Task: estimate the optB88-vdW//rev-vdW-DF2 result for the surface reaction MoBr2_ads → MoBr_ads + Br_ads on single-crystal Mo(111) (remark: this method puts whole depositions too far uphill).
Answer: reaction energy (each species adsorbed separately) -0.14 eV

Task: estimate the RPBE//r²SCAN+rVV10 result for the etch step *RuCl + *Cl → RuCl2(g) (the Ru is an adatom, and takes Cl from the terrace) on Ru(0001) with 6.0 Cl per nm² on its terrace (1.01 nm² cell) (remark: not checked against measurements; its electronic state is in doubt; the open-shell product is less sure).
Answer: reaction energy (to the separated products) 2.62 eV

Q: What does rev-vdW-DF2//r²SCAN+rVV10 give for the reaction F* + aniline → NHPh* + HF on a-Al2O3 with 7.2 F/nm² (surface cell area 1.11 nm²) (remark: not checked against measurements; one patch of a glass that a learned potential made; the slab has a lower form)?
A: The reaction energy (from the separated reactants to the adsorbed products) is 0.34 eV, the reaction energy (from the separated reactants to the separated products) is 0.70 eV and the desorption energy of the gaseous product is 0.36 eV.

Task: estimate the HSE06-D3(BJ)//r²SCAN+rVV10 result for the reaction GeCl4 → GeCl3* + Cl* (opening one of the surface's Si-Si bonds) on Si(100) (2×1) reconstructed surface with every dimer atom capped by one H (surface cell area 1.18 nm²) (remark: not checked against measurements).
Answer: reaction energy (from the separated reactants to the adsorbed products) -1.07 eV

Q: What does r²SCAN+rVV10//rev-vdW-DF2 give for the reaction Al(CH3CH(CH2)CH3)Cl* → Al(CH3CH(CH2)CH3)* + Cl* on Al-terminated θ-CuAl2(001) (remark: this method puts whole depositions too far uphill)?
A: The reaction energy (each species adsorbed separately) is 0.25 eV.

Task: estimate the RPBE//rev-vdW-DF2 result for the surface step cyclo[C(CH2CH3)(SiI2)CHCHCHCH]* → cyclo[C(CH2CH3)(SiI)CHCHCHCH]* + I* on the Ru/Si-terminated CsCl-type RuSi(110) surface (remark: not checked against measurements).
Answer: reaction energy (each species adsorbed separately) 0.00 eV

Task: estimate the r²SCAN+rVV10 result for the reaction O-H* + SiH3(NiPr2) → O-SiH2(NiPr2)* + H2 (SiH3(NiPr2) = (diisopropylamino)silane) on amorphous SiO2 with 4.1 OH/nm² (surface cell area 1.45 nm²) (remark: not checked against measurements; one patch of a glass that a learned potential made; the gaseous product is hardly bound there; the slab has a lower form).
Answer: reaction energy (from the separated reactants to the adsorbed products) -1.38 eV

Task: estimate the RPBE//rev-vdW-DF2 result for the bond-breaking step that turns adsorbed COOH into adsorbed CO2 plus hydrogen adatom on N/Ti-terminated TiN(100) (remark: not checked against measurements).
Answer: reaction energy (each species adsorbed separately) 0.22 eV

Q: What does rev-vdW-DF2 give for the formation of CF3C(O)CC(CF3)O* and H* from an adsorbed hfac ligand on the Ir(211) facet (hfac: hexafluoroacetylacetonate) (remark: not checked against measurements)?
A: The reaction energy (each species adsorbed separately) is -0.26 eV.

Q: What does r²SCAN+rVV10//rev-vdW-DF2 give for scission of surface-bound RhCl(CO) into surface-bound RhCl and CO on Rh(111) predosed with O to 7.9 atoms/nm² (supercell area of 1.01 nm²) (remark: this method puts whole depositions too far uphill; the layer rearranges into a higher form than its reference, and a lower one may exist; the search may have missed a lower arrangement of the layer; the slab's lower magnetic state isn't used)?
A: The reaction energy (each species adsorbed separately) is 0.35 eV.

Task: estimate the HSE06-D3(BJ)//r²SCAN+rVV10 result for the reaction Ru(tmm)(CO)3 → Ru(tmm)(CO)2* + CO (Ru(tmm)(CO)3 = tricarbonyl(trimethylenemethane)ruthenium) at a full inhibitor layer of (dimethylamino)trimethylsilane (bound by SiMe3(NMe2) + H* → SiC3H9* + C2H7N; 2.0 per nm²), less one molecule per cell, on β-Si3N4(0001) surface with OH and NH densities of 6.0 and 6.0 nm⁻², respectively (surface cell area 1.50 nm²) (remark: not checked against measurements; the slab has a lower form).
Answer: reaction energy (from the separated reactants to the adsorbed products) 0.53 eV and reaction energy (from the separated reactants to the separated products) 0.69 eV

Task: estimate the rev-vdW-DF2 result for Al(N(CH3)2)(Me-amd)(ads) → Al(N(CH3)2)(ads) + Me-amd(ads) on Al3Sc(111) (Al/Sc termination) (Me-amd: N,N'-dimethylacetamidinate) (remark: this method puts whole depositions too far uphill).
Answer: reaction energy (each species adsorbed separately) 0.48 eV

Task: estimate the optB88-vdW//rev-vdW-DF2 result for cleavage of hydrogen from surface-bound Ru(C2H5)Cl(CO)3, with Ru(C2H4)Cl(CO)3 and H both staying adsorbed, on RuAl(100) terminated by aluminum (remark: this method puts whole depositions too far uphill).
Answer: reaction energy (each species adsorbed separately) 0.29 eV

Task: estimate the optB88-vdW//rev-vdW-DF2 result for the reaction SiBr2* → SiBr* + Br* on Si-terminated NbSi2(10-12) (remark: not checked against measurements).
Answer: reaction energy (each species adsorbed separately) -0.92 eV

Task: estimate the optB88-vdW//rev-vdW-DF2 result for CCHCHCHO* + O* → CCHCHCO* + OH* on W(110) (remark: not checked against measurements).
Answer: reaction energy (each species adsorbed separately) 0.67 eV

Task: estimate the r²SCAN+rVV10 result for the reaction O-H* + HfCp2Cl2 → O-Hf(C5H5)Cl2* + CpH (HfCp2Cl2 = dichlorobis(cyclopentadienyl)hafnium) on Cu2O(100) with a bridging OH density of 5.6 nm⁻², as a model of the native oxide on Cu (surface cell area 1.43 nm²) (remark: not checked against measurements).
Answer: reaction energy (from the separated reactants to the adsorbed products) -0.69 eV, reaction energy (from the separated reactants to the separated products) -0.72 eV and reaction energy (from the separated reactants to the separated products, with the surface annealed) -0.94 eV